DFT results

PBEsol+D3(BJ) run on InGaAl2N4 (Amm2), As substituting for N (next to 2 Al and 2 Ga), 1 in 32 (remark: doubtful: it includes the strain energy of another functional's geometry) finished: substitution energy = 2.4 eV